A neutral Pd-on-W antisite in WPd2 (Immm) (27-atom cell, Pd-rich) was studied in HSE06 (remark: doubtful: it includes the strain energy of another functional's geometry), where its defect formation energy equals -0.17 eV.
Within MACE-MPA-0 (machine-learned potential), a neutral Pd vacancy in ZrCo4Pd (F-43m) (24-atom cell, from the pure elements) is found to have a defect formation energy of 2.30 eV.
A neutral Ir-on-Y antisite in YIr2Si2 (P4/nmm) (30-atom cell, from the pure elements) was studied in PET-OMat-S (machine-learned potential), where its defect formation energy equals 4.42 eV.
The point defect Mg_Zn^0 in Mg5AuZn2 (Fmmm) (32-atom cell, chemical potentials of the pure elements) was studied in r²SCAN, where its defect formation energy equals 0.92 eV.
Within r2SCAN+rVV10, the point defect V_O^0 in Fe3H4O2F8 (C2/m) (34-atom cell, chemical potentials of the pure elements) (remark: not the ground state) is found to have a defect formation energy of 3.71 eV.
Within PBEsol, the point defect In_i^0 in BaZnIn (C2/m) (24-atom cell, chemical potentials of the pure elements) is found to have a defect formation energy of 0.35 eV.
The point defect Cd_Hg^0 (site 2 of 3) in Cd2Hg3STe4 (Cm) (30-atom cell, chemical potentials of the pure elements) was studied in PBEsol (remark: doubtful: it includes the strain energy of another functional's geometry), where its defect formation energy equals -0.44 eV.
The point defect V_Al^0 in Pt3NiCuAl3 (R3) (32-atom cell, chemical potentials of the pure elements) was studied in r²SCAN, where its defect formation energy equals 2.75 eV.
Within HSE06+D3(BJ), a neutral S-on-Se antisite in NbSnS2Se2 (P-3m1) (24-atom cell, from the pure elements) (remark: doubtful: it includes the strain energy of another functional's geometry) is found to have a defect formation energy of -0.32 eV.
A neutral Sn vacancy in a sheet of InSnSe3 (30-atom cell, from the pure elements) was studied in PET-OMAD-S (machine-learned potential), where its defect formation energy equals 1.17 eV.
Within LDA, the point defect V_Ge^0 in Ti2Pd9Ge (P4/mmm) (48-atom cell, chemical potentials of the pure elements) (remark: doubtful: it includes the strain energy of another functional's geometry) is found to have a defect formation energy of 2.65 eV.
A neutral N vacancy in Mg3MnN3 (P-3) (42-atom cell, from the pure elements) was studied in HSE06 (remark: doubtful: it includes the strain energy of another functional's geometry), where its defect formation energy equals 2.90 eV.
The point defect Ni_Cu^0 (next to 12 Cu and 1 Ni) in NiAg2Cu4 (I4mm) (35-atom cell, chemical potentials of the pure elements) was studied in PBEsol, where its defect formation energy equals 0.08 eV.
The point defect V_Te^0 (site 2 of 5) in Pd4Te5S3 (P3m1) (36-atom cell, chemical potentials of the pure elements) was studied in rVV10, where its defect formation energy equals 0.83 eV.
A neutral Hf-on-Mo antisite in Hf2MoN3 (P-6m2) (48-atom cell, from the pure elements) was studied in SG4 (remark: doubtful: it includes the strain energy of another functional's geometry), where its defect formation energy equals -4.47 eV.
The point defect V_N^0 (site 6 of 8) in YSc3Al4N8 (Cm) (48-atom cell, chemical potentials of the pure elements) was studied in optPBE-vdW (remark: doubtful: it includes the strain energy of another functional's geometry), where its defect formation energy equals 4.22 eV.
The point defect V_N^0 (site 1 of 2) in Al2NP (P3m1) (32-atom cell, chemical potentials of the pure elements) was studied in PBEsol, where its defect formation energy equals 4.37 eV.
Within PBEsol, the point defect V_Cs^0 (14-fold site) in Cs2PtP2 (Cmcm) (30-atom cell, chemical potentials of the pure elements) is found to have a defect formation energy of 1.43 eV.
A neutral O interstitial in ScCuZrSe4 (Imma) (28-atom cell, from the pure elements) was studied in r2SCAN+D3(BJ) (remark: doubtful: it includes the strain energy of another functional's geometry), where its defect formation energy equals -1.29 eV.
The point defect Li_Ru^0 in LiSc2RuO6 (P21/c) (40-atom cell, chemical potentials of the pure elements) was studied in r2SCAN+D3(BJ) (remark: not the ground state), where its defect formation energy equals 4.12 eV.
The point defect V_Br^0 (site 2 of 2) in KNaSr2Br6 (R3) (30-atom cell, chemical potentials of the pure elements) was studied in r²SCAN, where its defect formation energy equals 4.47 eV.
Within MACE-MPA-0 (machine-learned potential), a neutral Ar interstitial in KMgBi (P4/nmm) (24-atom cell, from the pure elements) is found to have a defect formation energy of 0.53 eV.
Within HSE06, the point defect C_i^0 in V6RhCu (Pm-3) (32-atom cell, chemical potentials of the pure elements) (remark: doubtful: it includes the strain energy of another functional's geometry) is found to have a defect formation energy of 0.91 eV.
Within r²SCAN, the point defect As_Nb^0 in BaNbAs (P4/nmm) (24-atom cell, chemical potentials of the pure elements) is found to have a defect formation energy of 0.69 eV.
Within BLYP, the point defect V_Sr^0 in SrTa3O6 (R3m) (50-atom cell, chemical potentials of the pure elements) (remark: doubtful: it includes the strain energy of another functional's geometry) is found to have a defect formation energy of -3.48 eV.
Within MACE-MPA-0 (machine-learned potential), a neutral O interstitial in HfTi2O6 (Cm) (36-atom cell, from the pure elements) is found to have a defect formation energy of 1.51 eV.
Within HSE06, the point defect As_i^0 in Ga5As4Sb (I-4) (40-atom cell, chemical potentials of the pure elements) (remark: doubtful: it includes the strain energy of another functional's geometry) is found to have a defect formation energy of 3.50 eV.
Within PBEsol, the point defect B_i^0 in W3CoB3 (Cmcm) (42-atom cell, chemical potentials of the pure elements) is found to have a defect formation energy of 3.68 eV.
The point defect V_Pt^0 (3-fold site) in Ca3Pt4Si2 (C2/m) (27-atom cell, chemical potentials of the pure elements) was studied in HSE06 (remark: doubtful: it includes the strain energy of another functional's geometry), where its defect formation energy equals 2.41 eV.
The point defect Al_In^0 (site 2 of 3) in In3Ga4AlSb8 (Cm) (48-atom cell, chemical potentials of the pure elements) was studied in PBEsol, where its defect formation energy equals -0.18 eV.
The point defect V_Ir^0 in RuIrCu2Al8 (P422) (48-atom cell, chemical potentials of the pure elements) was studied in rSCAN (remark: doubtful: it includes the strain energy of another functional's geometry), where its defect formation energy equals 2.64 eV.
The point defect V_As^0 (site 3 of 3) in In4Ga2As3Sb3 (Pm) (24-atom cell, chemical potentials of the pure elements) was studied in r²SCAN, where its defect formation energy equals 2.67 eV.